Within GW (G0W0@r2SCAN), Bi4As2S3 (P-3m1) is found to have a theoretical band gap of 0.9 eV.
Within hybrid DFT (HSE06), Cs2Si2Se5 (C2/c) is found to have a theoretical band gap of 3.5 eV.
the rubidium sodium chromium hydride RbNa2CrH6 (Pnnm) was studied in hybrid DFT (HSE06), where its theoretical band gap equals 4.0 eV.
Within hybrid DFT (HSE06), BiMgO2F (P2_1/m) is found to have a theoretical band gap of 4.9 eV.
BaCeCuSeS2 (Cmcm) was studied in hybrid DFT (HSE06), where its theoretical band gap equals 2.2 eV.
ordered Sr2CuW0.8Mo0.2O6 (I4/m) was studied in hybrid DFT (HSE06), where its theoretical band gap equals 3.1 eV.
Within hybrid DFT (HSE06), RbBaCrS4 (P21/m) is found to have a theoretical band gap of 1.0 eV.
Within r2SCAN+rVV10, the rubidium strontium plutonium bromide RbSr2PuBr8 (P2/m) is found to have a theoretical band gap of 1.1 eV.